First-principles data

compound & symmetry & case & theory & remark & result \\
\hline
4H-silicon carbide & - & carbon-site selenium, lattice site of multiplicity 2 and Wyckoff letter b, bonded to 4 Si, bond lengths averaging 1.88 Å & r2SCAN & this charge state isn't settled & minimum Se–Si interatomic distance in charge state +2 2.23 Å; Δr(Se) from the lattice site, q = +2 0.01 Å; minimum Se–Si interatomic distance in charge state 0 2.24 Å; Δr(Se) from the lattice site, q = 0 0.07 Å \\
reaction PhEt* → cyclo[C(CHCH3)CHCHCHCHCH]* + H* on Mo(110) & - & PhEt: ethylbenzene & rev-vdW-DF2 & - & length of the breaking C-H bond in the transition state 1.47 Å; TS imaginary mode frequency with a frozen slab (absolute value) 843 cm-1; Q_ads^TS (Bader, net) -1.06 e; zero-point energy correction to the forward activation energy -0.13 eV \\
H atom transfer from adsorbed SiHCl to the Si-terminated NiSi₂(111) surface, leaving SiCl* & - & - & r²SCAN+rVV10//rev-vdW-DF2 & the same calculation in rev-vdW-DF2 missed its lab check & activation barrier relative to the adsorbed reactant 0.36 eV \\
a free-standing (001) film of 6 cation layers cut from monoclinic (P21/c) ZrO2 & - & 1×2 cell, bare & r²SCAN+rVV10 & this method missed its lab check & Δd_1,2/d_bulk (cation layers counted from the surface, average of both surfaces) 0.8 %; Δd_2,3/d_bulk (cation layers counted from the surface, average of both surfaces) 1.0 %; Δd_3,4/d_bulk (cation layers counted from the surface, average of both surfaces) 1.1 % \\
HNEtMe adsorbed on bare Cu(111) & - & molecular adsorption, coverage 1.14 nm⁻² & vdW-DF2 & the same calculation in r2SCAN+rVV10 missed its lab check & adsorption energy, defined as E(adsorbate/surface) − E(surface) − E(free adsorbate) -0.64 eV \\
amorphous indium gallium zinc oxide with an atomic ratio of In:Ga:Zn = 3:1:1 & - & Zn atom (bonded to 4 O; 3.44 Å from the defect) at an O vacancy (charge +2; the missing O was bonded to 2 In and 2 Zn; nearest metals In at 2.0 Å, Zn at 2.3 Å, Zn at 2.3 Å, In at 3.0 Å and Zn at 3.4 Å) & r2SCAN & not checked against measurements; a learned potential made the glass; includes a lasting rearrangement of the glass; without the cell's charged background, about 0.2 eV higher per unit of positive charge; with the core hole its sign may differ & initial-state ΔBE(Zn 1s) vs. the Zn mean in the defect-free film 0.29 eV; Zn 1s binding energy shift in the initial-state approximation, relative to the same atom without the defect 0.12 eV \\
α-quartz SiO2 & P3221 & B on Si's site, charge 0, spin 1/2, about C1 symmetry, nucleus: Si with 4 O at 1.61 to 1.62 Å, 3.54 Å from the atom with the most spin & DD-PBE0 on HSE06 geometries & - & Voronoi spin population of the atom 0.000 electrons \\
polar orthorhombic (Pca21) HfO2 with B on 6.25% of the cation sites and compensating vacancies on 1.56% of the O sites & - & stress-free, one quasi-random Hf30B2O63 cell, lowest unconstrained path found for polarization reversal in 32 formula units & HSE06 on r²SCAN+rVV10 geometries & not checked against measurements & energy barrier for polarization reversal 68.8 meV per formula unit \\
gas-phase electron-impact dissociative ionization ZrS + e⁻ → S⁺ + Zr + 2e⁻ & - & - & B2GP-PLYP-D3(BJ)//ωB97X-D3(BJ) & not checked against measurements; a ground state's spin is unsure; an atom's spin-orbit lowering may be too small & thermochemical onset at 0 K 15.91 eV \\
ruthenium & P6₃/mmc, #194 & hydrogen diffusing interstitially, slowest diffusion direction, in the (001) plane, tunneling neglected & RPBE + harmonic transition-state theory on rescaled r²SCAN geometries and vibrations & the same calculation in r2SCAN missed its lab check on activation energies & base-10 logarithm of the diffusivity D (m²/s) at 100 °C -15.5; base-10 logarithm of the diffusivity D (m²/s) at 400 °C -11.3; base-10 logarithm of the diffusivity D (m²/s) at 800 °C -9.3; apparent activation energy of the diffusion coefficient at 400 °C 0.70 eV; base-10 logarithm of the Arrhenius prefactor for diffusion in m²/s at 400 °C -6.0 \\
the second transition state in the aqueous cleavage of the Si-O bond of Si(OSi(OH)3)2(OH)-OSi(OH)3 (a cluster model of SiO2) by HF2⁻ & - & 3 further explicit waters, etchant at 1 mol/L, associative path; at this point: Si-O breaks and H transfer & ωB97M-V/SMD//B3LYP-D4 & - & Si(central)–O(leaving) Wiberg index 0.39; IAO partial charge of the central Si 1.93 e; net atomic charge of the leaving O from IAO population analysis -0.92 e \\
gaseous [(GaF3)2]⁺ & - & doublet, cation of: gallium trifluoride dimer & ωB97X-D3(BJ) & - & Hirshfeld charge q(Ga) per atom 0.87 e; least positive Hirshfeld partial charge among the fluorine atoms -0.20 e; maximum Hirshfeld atomic charge q_max(F) -0.02 e; Hirshfeld Nα − Nβ for each Ga atom 0.01; lowest spin population on an individual fluorine atom from Hirshfeld analysis 0.00; maximum Hirshfeld net spin (α − β) at any one fluorine centre 0.49 \\
2×1 reconstruction of the clean Si(001) surface & - & reaction PH3(g) → PH2* + H* (dissociative adsorption; PH2 goes to the Si atom and H to the P atom) at the two atoms of one dimer (bare Si and bare P), 2.36 nm² simulation cell & transition-state theory on RPBE//r²SCAN+rVV10 & r2SCAN+rVV10 missed its lab check on barriers; a lower path may exist; the adsorbed state is at another site & log10 k (s⁻¹) for barrier crossing from the adsorbed state, 400 °C 5.7; log10 k (s⁻¹) for barrier crossing from the adsorbed state, 600 °C 7.3; log10 k (s⁻¹) for barrier crossing from the adsorbed state, 800 °C 8.3; log10 k (s⁻¹) for barrier crossing from the adsorbed state, 1000 °C 9.0 \\
a-GaZnO (Ga:Zn = 1:1) & - & Ga atom (bonded to 4 O; 3.80 Å from the defect) at an O vacancy holding two H (charge 0; as two H on metals; the missing O was bonded to 2 Ga and 1 Zn; nearest metals Ga at 1.8 Å, Zn at 1.9 Å, Ga at 2.2 Å, Zn at 3.2 Å and Ga at 3.2 Å) & HSE06 on r²SCAN geometries & such values missed their lab check; a learned potential made the glass & ⁷¹Ga quadrupole coupling constant (C_Q) 13.2 MHz \\
polar orthorhombic (Pca21) Hf₀.₇₅Zr₀.₂₅O₂ with Al on 12.5% of the cation sites and compensating vacancies on 3.12% of the O sites & - & fully relaxed, single Hf₂₁Zr₇Al₄O₆₂ SQS & r²SCAN+rVV10 & - & mean Born dynamical charge of Al 3.28 e; mean Born dynamical charge of Hf 5.11 e; mean Born dynamical charge of Zr 5.26 e; mean Born dynamical charge of O -2.54 e \\
slab model of the orthorhombic Pca21 Hf₀.₅Zr₀.₅O₂ (100) surface (free-standing, 6 cation layers) & - & polar axis c, Hf and Zr in alternate planes, 1×2 cell, bare, doped with 1 Si for Hf per 51 Å² cell, dopants in the second cation layer at the face with the lower vacuum level before doping & one-shot HSE06 on r²SCAN+rVV10 orbitals and geometries & the same calculation in r2SCAN+rVV10 missed its lab check; the doped film is only metastable; includes the doped film's leaving its phase with the dopants in the middle & silicon segregation energy ΔE_seg (zero at the film center, negative = more stable) 0.262 eV per Si \\